Simulation summary

Task: estimate the DFT (r2SCAN) result for Ba$_{3}$CaIrO$_{6}$ (R$\bar{3}$c, rhombohedral).
Answer: band-gap shift per unit pressure -7.9 meV/GPa, calculated volumetric deformation potential of the energy gap 0.82 eV, calculated direct-gap volume deformation potential a$_{V}$ 0.62 eV, logarithmic volume derivative of the magnetic moment 0.08 and bulk modulus B 104 GPa

Q: What does r²SCAN+rVV10 give for C$_{17}$H$_{9}$Cl$_{2}$NO$_{3}$Pb (P$\bar{1}$, triclinic)?
A: The band-gap shift per unit pressure is -212 meV/GPa, the calculated volumetric deformation potential of the energy gap is 2.54 eV, the calculated direct-gap volume deformation potential a$_{V}$ is 2.47 eV and the bulk modulus B is 12.0 GPa.